Calculations on HfPtNiZn (space group F-43m) with PBEsol (remark: without LO-TO splitting) yield a top optical phonon of 169 cm-1.

Calculations on SrCu2Al (space group R-3m) with PET-MAD-S 1.6 (machine-learned potential) (remark: without LO-TO splitting) yield a top optical phonon of 322 cm-1.